DFT results

With r2SCAN with a full core hole, we obtain for an O atom (neighbours Ga at 1.91 Å (which has 5 O), In at 2.04 Å (5 O), In at 2.07 Å (5 O); 3.92 Å from the defect) at an O vacancy (charge +2; the missing O was bonded to 3 In and 1 Ga; nearest metals Ga at 1.8 Å, In at 2.1 Å, In at 2.1 Å, In at 2.6 Å and Ga at 3.8 Å) in amorphous indium-gallium oxide (2:1 In:Ga) (remark: such values missed their lab check; a learned potential made the glass; includes a lasting rearrangement of the glass) a defect-induced shift of the same atom's O K-edge onset of -0.10 eV and an O K-edge XAS centroid shift vs. the same atom in the defect-free structure of 0.09 eV.